Calculated properties

Crystal	Symmetry	Functional	Remark	Formation energy from the elements [eV per atom]
ZrTiCSe	#187	MACE-MPA-0 (machine-learned potential)	-	-1.10
CsZnAs	P-6m2	PBEsol	-	-0.42
ordered Zr0.25Ti0.75TaSi	#107	PBEsol	-	-0.59
Y4Rh4PbSi3	#107	PBEsol	-	-0.90
VRu3	#221	HSE06	-	-0.11
W3Mn	#65	PBEsol	-	0.07
Ba2GaAl7	P-4m2	r2SCAN	-	-0.31
V3Pb	#63	SevenNet-0 (machine-learned potential)	doubtful	0.26
SrTi2N3	#71	TM	-	-1.53
RhCu	#129	r2SCAN	-	0.04
LaYAl2	P4/mmm	r2SCAN+SOC	-	-0.43
ScInN2	Pmn21	LDA	doubtful: it includes the strain energy of another functional's geometry	-1.24